Calculations on a rhombohedral Cu2 La1 Ni1(112̄0) slab [R3m, rhombohedral] (film thickness 8.2 Å) with r2SCAN+rVV10 yield a WF of 3.52 eV.
With GGA-PBEsol, we obtain for W substituting for Ge in GeS2 [I-42d] (1 in 10) an energy of substitution of 0.91 eV.
Calculations on monoclinic Cr1 Mg6 N8 W1 [Cm, monoclinic] with HSE yield a density of 4.294 g cm⁻³, an average nearest-neighbor distance ⟨dNN⟩ of 1.896 Å, a cell length a of 9.232 Å, a length of lattice vector b of 7.058 Å, a c of 5.862 Å and a β (conventional cell) of 91.33 °.
Calculations on orthorhombic Ca2 Ga1 Si1 [Amm2, orthorhombic] with SevenNet-0 (machine-learned potential) yield a volume per atom of 25.4 A^3/atom.